Simulation summary

compound; system; method; remark; core-level Ga 2p binding-energy shift (relative to its element's mean in the defect-free film) [eV]
amorphous In-Ga mixed oxide with a molar In-to-Ga ratio of 3:1; "Ga atom (neighbours O at 1.91, 1.94, 2.01 and 2.11 Å; H at 1.60 Å; nearest metal Ga at 3.11 Å; 1.6 Å from the defect) at interstitial H (charge -1; as H on metal; nearest metals Ga at 1.6 Å, Ga at 2.9 Å, In at 2.9 Å, In at 3.0 Å and Ga at 3.2 Å)"; r²SCAN ΔSCF; "not checked against measurements; a learned potential made the glass; usually not the lowest form at this charge; without the cell's charged background, about 0.2 eV higher per unit of positive charge"; -0.56